DFT results

inverse perovskite potassium auride oxide, -1% biaxial strain in the (001) plane / r²SCAN (remark: doubtful) / hole mass (harmonic mean over directions): 1.991 m_e
ordered Mg₀.₅Hg₀.₅S (P4̄m2), -2% uniaxial strain along [001] / PBE+D3(BJ) / hole mass (harmonic mean over directions): 0.345 m_e / energy relative to the unstrained cell: 0.606 meV/atom / uniaxial stress, positive in tension: -0.384 GPa